When a neutral magnesium antisite on the ruthenium site (Mg_Ru) in Ca2MgRuO6 in C2/m (40-atom simulation cell, with respect to the elemental phases) is calculated with DFT-LDA (remark: doubtful: it includes the strain energy of another functional's geometry), the defect formation energy is 1.0 eV.
We ran r²SCAN+SOC on silicon on the gallium site (Si_Ga) in Cu6ZnGa in P-6m2 (site fraction 1/6) (remark: doubtful: it includes the strain energy of another functional's geometry) and found that its substitution energy is 0.2 eV.
When aluminum on the tin site (Al_Sn) in Pd6Sn2P in P31m (site fraction 1/12) is calculated with DFT (PBEsol), the density of states within about 0.4 eV of the Fermi level is 0.243 states/eV per atom.
When a neutral indium vacancy defect (v_In) (site 6 of 7) in In7As3Sb4 in Cm (42-site supercell) is calculated with CAM-B3LYP (remark: doubtful), the net spin moment of the cell is 1 μB.
When silver on the tin site (Ag_Sn) in ilmenite-type CdSnO3 (12.5% Ag substitution) is calculated with r²SCAN+D3(BJ), the net spin moment of the cell is 1 μB and the largest spin moment on one atom is 0.373 μB.
When Ag2CdSiS3Te(010) surface in Cm (7.9-Å-thick slab) is calculated with r2SCAN meta-GGA, the electron affinity is 4.0 eV.
When a neutral Ca interstitial in Ca3LaAu4 in Im-3m (32-atom cell) is calculated with r2SCAN meta-GGA, the largest shift of a host atom is 1.310 Å.
When MoMn2Ga in Fm-3m is calculated with MACE-MPA-0 (machine-learned potential), the lowest optical phonon at the zone centre (negative if imaginary) is 204.4 cm⁻¹.
When a neutral copper antisite on the zinc site (Cu_Zn) (10-fold site) in Cu4Zn8Sn in C2/m (26-atom simulation cell, with respect to the elemental phases) is calculated with BEEF-vdW (remark: doubtful: it includes the strain energy of another functional's geometry), the defect formation energy is -0.2 eV.
We ran r²SCAN+rVV10 on Co3CuAl2 in P4mm (remark: doubtful: it includes the strain energy of another functional's geometry) and found that its energy of formation is -0.2 eV per atom.
When Hf2Te in C2/m is calculated with r2SCAN meta-GGA, the shortest distance between two atoms is 2.901 Å.
When V substituting for Si in Hf5Si3 in P63/mcm (1 in 12) is calculated with r2SCAN meta-GGA, the density of states within about 0.4 eV of the Fermi level is 0.539 states/eV per atom.
When a thin film exposing the (100) face of Fe3Ir8 (~8 Å slab cut parallel to {510} of the cubic parent structure, with Co occupying the outermost Ir sites) is calculated with HSEsol, the net moment is 1.2 μB per atom.
We ran DFT-LDA on MnNi2 in I41/amd and found that its density of states within about 0.4 eV of the Fermi level is 1.051 states/eV per atom, its spin polarisation near the Fermi level is 18.01 % and its largest spin moment on one atom is 3.477 μB.
We ran BEEF-vdW on Pb substituting for Ga in KGaPo2 in I4/mcm (1 in 8) (remark: doubtful: it includes the strain energy of another functional's geometry) and found that its substitution energy is 0.4 eV.
When RbCuTe3(001) surface in C2/c (11.5-Å-thick slab) is calculated with optB88-vdW (remark: doubtful), the work function is 4.8 eV.
When niobium on the copper site (Nb_Cu) in C16 Al2Cu (12.5% Nb substitution) is calculated with DFT (PBEsol), the density of states within about 0.4 eV of the Fermi level is 0.392 states/eV per atom.
When a 2D sheet of AsP is calculated with DFT-LDA (remark: doubtful), the electron affinity is 4.4 eV.
We ran DFT-LDA on SrCaRuCuZn6 in Cm (remark: doubtful: it includes the strain energy of another functional's geometry) and found that its energy of formation is -0.1 eV per atom.
When manganese on the iron site (Mn_Fe) in Sr2FeNiO6 in Fm-3m (site fraction 1/4) is calculated with PBEsol+DMFT, the largest lasting moment of a d shell in the paramagnet is 3.196 μB and the largest instantaneous moment of a d shell is 3.420 μB.
We ran DFT (PBEsol) on the (001) surface of MnCoGe in Pnma (14.0 Å film) and found that its mean distance to the nearest neighbour is 2.374 Å, its distance between the film's outermost nuclei is 12.82 Å and its shortest distance between two atoms is 2.257 Å.
When tin on the germanium site (Sn_Ge) in Sc2Ge in P4/nmm (site fraction 1/8) is calculated with PET-OMat-S (machine-learned potential), the substitution energy is 0.4 eV.
When Ti substituting for Sc (site 1 of 2) in Sc2GaAl3N6 in P4mm (1 in 8) is calculated with HSE06 hybrid DFT (remark: doubtful: the k-mesh, or the interpolation on it, may be too coarse), the theoretical widest gap near the Fermi level is 0.490 eV.
We ran DFT-LDA on mercury on the aluminum site (Hg_Al) in antiperovskite Y3AlC (site fraction 1/8) (remark: doubtful) and found that its net spin moment of the cell is 0.000 μB and its largest spin moment on one atom is 0.000 μB.
When Sc3CoAu2 in P4/mmm is calculated with DFT-LDA, the density of states within about 0.4 eV of the Fermi level is 0.814 states/eV per atom and the largest spin moment on one atom is 0.001 μB.
We ran N12-SX on a thin film exposing the (100) face of BaCuSF (roughly 8 Å in thickness, outermost F sites occupied by H) and found that its electron affinity is 1.4 eV.
We ran SevenNet-0 (machine-learned potential) on palladium on the gold site (Pd_Au) (12-fold site) in Au4AgCu2 in Pbam (site fraction 1/16) and found that its substitution energy is -0.2 eV.
When nitrogen on the oxygen site (N_O) in B1 CdO (site fraction 1/16) is calculated with MS-PBEl (remark: doubtful: it includes the strain energy of another functional's geometry), the substitution energy is 4.7 eV.
We ran HISS on Ga2GeTe(110) surface in I-42d (8.4-Å-thick slab) and found that its electron affinity is 3.8 eV.
We ran HSE06 hybrid DFT on PtAg(10-11) surface in R-3m (4.8-Å-thick slab) (remark: doubtful: it includes the strain energy of another functional's geometry) and found that its surface energy is 1.4 J/m².
We ran HSEsol on Br substituting for I (site 1 of 2) in Y7RuI12 in R-3 (1 in 24) and found that its net spin moment of the cell is 2 μB and its largest spin moment on one atom is 0.090 μB.
When the (001) surface of Ti5TaRu6 in Immm (19.5 Å film) is calculated with HSE06 hybrid DFT (remark: doubtful: it includes the strain energy of another functional's geometry), the surface energy is 2.8 J/m².